wurtzite aluminum nitride, oxygen–hydrogen defect pair (O_N–Hᵢ), charge +1, spin 1/2, about Cs symmetry, nucleus: Al with 3 N at 1.87 to 1.89 Å, 1 H at 1.96 Å and 1 O at 1.98 Å, 1.96 Å from the atom with the most spin, mean of 2 alike
functional: HSE06
remark: this charge is never the stable one
e²qQ/h of ²⁷Al: 13.7 MHz
asymmetry parameter η: 0.29
∫(ρ↑ − ρ↓) dV over the atom's Voronoi cell: 0.005 electrons
atomic s spin population ρ_s (PAW sphere): -0.003 electrons
site-projected net spin of p character (PAW sphere): -0.001 electrons
integrated d spin density inside the atomic PAW sphere: 0.008 electrons

corundum (alumina), nitrogen–vacancy defect pair (N_O–Va_O), charge +2, spin 1/2, about C1 symmetry, nucleus: Al with 4 O at 1.75 to 1.96 Å and 1 N at 1.86 Å, 1.86 Å from the atom with the most spin
functional: DD-PBE0 on HSE06 geometries
remark: the sign means little, as η is near 1
e²qQ/h of ²⁷Al: 7.78 MHz